## Si: silicon with 2 Si and 1 Sn added, structure 23d033
r²SCAN results
energy referenced to the starting point: -0.73 eV